Computed values

Task: estimate the r2SCAN+rVV10 result for the (111) surface of VCr (Fd-3m) (6.6 Å film).
Answer: density of states within about 0.2 eV of the Fermi level 0.957 states/eV per atom

Task: estimate the HSE06 result for a (001) slab of Au<sub>5</sub>Ag<sub>6</sub>Ga (t<sub>film</sub> ≈ 12 Å, surface ∥ parent {110}_tet, Cd replacing the outermost Ag).
Answer: density of states within about 0.2 eV of the Fermi level 0.254 states/eV per atom

Q: What does HSE06 give for the (10-11) surface of LiCo6Ge6 (P6/mmm) (11.2 Å film)?
A: The density of states within about 0.2 eV of the Fermi level is 0.306 states/eV per atom.

Q: What does r²SCAN give for HoCo2Si2 (I4/mmm)?
A: The density of states within about 0.2 eV of the Fermi level is 0.690 states/eV per atom, the spin polarisation near the Fermi level is -27.91 % and the largest spin moment on one atom is 3.999 μB.